Simulation summary

Formula, Case, Theory, Remark, ⁷⁵As isotropic hyperfine coupling constant a_iso [MHz], ⁷⁵As anisotropic hyperfine constant b (A∥ = a + 2b) [MHz]
ZB gallium arsenide, "interstitial arsenic, charge 0, spin 1/2, about Cs symmetry, nucleus: As with 1 As at 2.38 Å and 3 Ga at 2.38 to 2.59 Å, part of the defect, 2.38 Å from the atom with the most spin", r2SCAN on HSE06 geometries, the isotropic part lacks core polarization; in a test radical the isotropic part was over 25% off the all-electron value, -17.9, 87.4